DFT results

Compound & Space group & Case & Functional & Result \\
\hline
MgFeGaO$_4$(1 1 0) surface & Imma, #74 & slab: large & the study of adsorption in HSE06 (starting from r2SCAN's structures) & E$_{ads}$ of OH (HSE06) -0.03 eV \\
hexagonal gadolinium(III) oxide & P$\bar{3}$m1, #164 & - & r2SCAN+U ΔSCF, scaled to measurement & estimated E$_{abs}$ (Ce³⁺, lowest 4f→5d) 2.91 eV \\
GaTi$_{15}$O$_{32}$ & P$\bar{4}$m2, #115 & - & GGA-PBEsol & enthalpy of formation -3.00 eV per atom \\
Bi$_2$MoO$_6$ & Aea2, #41 & Cr$_{\mathrm{Bi}}$ defect & the study of a defect (r2SCAN, along one configuration coordinate) & full width at half-maximum (FWHM) of the defect-related PL band at 300 K 0.68 eV; Huang-Rhys factor of the defect 16.9 \\
FeAs2O6 & P-31m & - & HSE & enthalpy of formation -1.36 eV per atom \\
tetragonal AgTe$_2$Tm(100) & - & - & r²SCAN & adsorption energy of the undissociated H$_2$ molecule with the r²SCAN meta-GGA -0.21 eV \\
Y$_8$Zr$_{24}$BN$_{32}$ & R3m, #160 & spin polarization neglected & r²SCAN & enthalpy of formation -1.85 eV per atom \\
PbMg$_{2}$N & P6$_{3}$/mmc & (0001) face & r²SCAN & surface formation energy 0.67 J m⁻² \\